{"compound": "Ta self-diffusion in bulk bcc Ta", "method": "r2SCAN", "remark": "this method missed its lab check", "migration barrier of the Ta vacancy [eV]": 0.82, "migration barrier of the Ta self-interstitial [eV]": 0.00}